First-principles data

compound & case & method & remark & result \\
\hline
gaseous SnOF & name: fluorooxotin & binary-encounter-Bethe (BEB) theory on G0W0 levels//ωB97X-D3(BJ) & not checked against measurements & Maxwellian electron-impact ionization rate coefficient at T$_{e}$ = 2 eV 1e-16 m³/s; Maxwellian electron-impact ionization rate coefficient at T$_{e}$ = 3 eV 1e-15 m³/s; Maxwellian electron-impact ionization rate coefficient at T$_{e}$ = 5 eV 7.3e-15 m³/s; Maxwellian electron-impact ionization rate coefficient at T$_{e}$ = 10 eV 4e-14 m³/s \\
gaseous Sb2 & name: diantimony & binary-encounter-Bethe (BEB) theory on G0W0 levels//ωB97X-D3(BJ) & not checked against measurements & Maxwellian electron-impact ionization rate coefficient at T$_{e}$ = 2 eV 1.4e-15 m³/s; Maxwellian electron-impact ionization rate coefficient at T$_{e}$ = 3 eV 7.8e-15 m³/s; Maxwellian electron-impact ionization rate coefficient at T$_{e}$ = 5 eV 3.5e-14 m³/s; Maxwellian electron-impact ionization rate coefficient at T$_{e}$ = 10 eV 1.2e-13 m³/s \\
gaseous SiI(NMe2)2 & name: bis(dimethylamido)iodosilicon & binary-encounter-Bethe (BEB) theory on G0W0 levels//ωB97X-D3(BJ) & not checked against measurements & Maxwellian electron-impact ionization rate coefficient at T$_{e}$ = 2 eV 1.4e-15 m³/s; Maxwellian electron-impact ionization rate coefficient at T$_{e}$ = 3 eV 8.5e-15 m³/s; Maxwellian electron-impact ionization rate coefficient at T$_{e}$ = 5 eV 4.6e-14 m³/s; Maxwellian electron-impact ionization rate coefficient at T$_{e}$ = 10 eV 2.1e-13 m³/s \\
gaseous SiHMe2Cl & name: chlorodimethylsilane & binary-encounter-Bethe (BEB) theory on G0W0 levels//ωB97X-D3(BJ) & not checked against measurements & Maxwellian electron-impact ionization rate coefficient at T$_{e}$ = 2 eV 2.1e-16 m³/s; Maxwellian electron-impact ionization rate coefficient at T$_{e}$ = 3 eV 2.2e-15 m³/s; Maxwellian electron-impact ionization rate coefficient at T$_{e}$ = 5 eV 1.6e-14 m³/s; Maxwellian electron-impact ionization rate coefficient at T$_{e}$ = 10 eV 9.2e-14 m³/s \\
gaseous GaMe2(hmds) & name: (bis(trimethylsilyl)amido)dimethylgallium & binary-encounter-Bethe (BEB) theory on Hartree-Fock orbitals with an ωB97M-V threshold & not checked against measurements & Maxwellian electron-impact ionization rate coefficient at T$_{e}$ = 2 eV 7e-16 m³/s; Maxwellian electron-impact ionization rate coefficient at T$_{e}$ = 3 eV 5.8e-15 m³/s; Maxwellian electron-impact ionization rate coefficient at T$_{e}$ = 5 eV 4.1e-14 m³/s; Maxwellian electron-impact ionization rate coefficient at T$_{e}$ = 10 eV 2.2e-13 m³/s \\
gaseous Si(OtBu)2 & name: bis(tert-butoxo)silicon & binary-encounter-Bethe (BEB) theory on G0W0 levels//ωB97X-D3(BJ) & not checked against measurements & Maxwellian electron-impact ionization rate coefficient at T$_{e}$ = 2 eV 6.4e-16 m³/s; Maxwellian electron-impact ionization rate coefficient at T$_{e}$ = 3 eV 5.3e-15 m³/s; Maxwellian electron-impact ionization rate coefficient at T$_{e}$ = 5 eV 3.6e-14 m³/s; Maxwellian electron-impact ionization rate coefficient at T$_{e}$ = 10 eV 2e-13 m³/s \\
gaseous AuCl(NH3) & name: amminechlorogold & binary-encounter-Bethe (BEB) theory on Hartree-Fock orbitals with an ωB97M-V threshold & not checked against measurements & Maxwellian electron-impact ionization rate coefficient at T$_{e}$ = 2 eV 5.7e-16 m³/s; Maxwellian electron-impact ionization rate coefficient at T$_{e}$ = 3 eV 3.9e-15 m³/s \\
gaseous MoH3 & name: molybdenum trihydride & binary-encounter-Bethe (BEB) theory on G0W0 levels//ωB97X-D3(BJ) & not checked against measurements & Maxwellian electron-impact ionization rate coefficient at T$_{e}$ = 2 eV 4.1e-16 m³/s; Maxwellian electron-impact ionization rate coefficient at T$_{e}$ = 3 eV 2.9e-15 m³/s; Maxwellian electron-impact ionization rate coefficient at T$_{e}$ = 5 eV 1.6e-14 m³/s; Maxwellian electron-impact ionization rate coefficient at T$_{e}$ = 10 eV 6.9e-14 m³/s \\
gaseous AlH(SiH3) & name: hydrido(silyl)aluminium & binary-encounter-Bethe (BEB) theory on G0W0 levels//ωB97X-D3(BJ) & not checked against measurements & Maxwellian electron-impact ionization rate coefficient at T$_{e}$ = 2 eV 7.2e-16 m³/s; Maxwellian electron-impact ionization rate coefficient at T$_{e}$ = 3 eV 4.3e-15 m³/s; Maxwellian electron-impact ionization rate coefficient at T$_{e}$ = 5 eV 2.1e-14 m³/s; Maxwellian electron-impact ionization rate coefficient at T$_{e}$ = 10 eV 8.8e-14 m³/s \\
gaseous WO2Cl2 & name: dichlorodioxotungsten & binary-encounter-Bethe (BEB) theory on Hartree-Fock orbitals with an ωB97M-V threshold & not checked against measurements & Maxwellian electron-impact ionization rate coefficient at T$_{e}$ = 2 eV 8e-17 m³/s; Maxwellian electron-impact ionization rate coefficient at T$_{e}$ = 3 eV 1e-15 m³/s; Maxwellian electron-impact ionization rate coefficient at T$_{e}$ = 5 eV 9.5e-15 m³/s \\
gaseous ZnCl(NC4H8) & name: chloro(pyrrolidino)zinc & binary-encounter-Bethe (BEB) theory on G0W0 levels//ωB97X-D3(BJ) & not checked against measurements & Maxwellian electron-impact ionization rate coefficient at T$_{e}$ = 2 eV 5.4e-16 m³/s; Maxwellian electron-impact ionization rate coefficient at T$_{e}$ = 3 eV 4.1e-15 m³/s; Maxwellian electron-impact ionization rate coefficient at T$_{e}$ = 5 eV 2.6e-14 m³/s; Maxwellian electron-impact ionization rate coefficient at T$_{e}$ = 10 eV 1.3e-13 m³/s \\
gaseous GeMe3(OAc) & name: (acetato)trimethylgermane & binary-encounter-Bethe (BEB) theory on G0W0 levels//ωB97X-D3(BJ) & not checked against measurements & Maxwellian electron-impact ionization rate coefficient at T$_{e}$ = 2 eV 3.3e-16 m³/s; Maxwellian electron-impact ionization rate coefficient at T$_{e}$ = 3 eV 3.2e-15 m³/s; Maxwellian electron-impact ionization rate coefficient at T$_{e}$ = 5 eV 2.4e-14 m³/s; Maxwellian electron-impact ionization rate coefficient at T$_{e}$ = 10 eV 1.3e-13 m³/s \\
gaseous LaCl3(OMe2) & name: trichloro(dimethyl ether)lanthanum & binary-encounter-Bethe (BEB) theory on G0W0 levels//ωB97X-D3(BJ) & not checked against measurements & Maxwellian electron-impact ionization rate coefficient at T$_{e}$ = 2 eV 5.8e-16 m³/s; Maxwellian electron-impact ionization rate coefficient at T$_{e}$ = 3 eV 5.1e-15 m³/s; Maxwellian electron-impact ionization rate coefficient at T$_{e}$ = 5 eV 3.3e-14 m³/s; Maxwellian electron-impact ionization rate coefficient at T$_{e}$ = 10 eV 1.7e-13 m³/s \\
gaseous ZrF4(PMe3) & name: tetrafluoro(trimethylphosphine)zirconium & binary-encounter-Bethe (BEB) theory on G0W0 levels//ωB97X-D3(BJ) & not checked against measurements & Maxwellian electron-impact ionization rate coefficient at T$_{e}$ = 2 eV 2.2e-16 m³/s; Maxwellian electron-impact ionization rate coefficient at T$_{e}$ = 3 eV 2.3e-15 m³/s; Maxwellian electron-impact ionization rate coefficient at T$_{e}$ = 5 eV 1.9e-14 m³/s; Maxwellian electron-impact ionization rate coefficient at T$_{e}$ = 10 eV 1.2e-13 m³/s \\